Calculated properties

twin boundary on (31-44) in hcp Ti / r2SCAN meta-GGA (remark: r2SCAN puts another bulk phase lower; may depend on the cell's size) / largest interstitial site radius, taken to the nearest atomic centre rather than the atom's surface 2.07 angstrom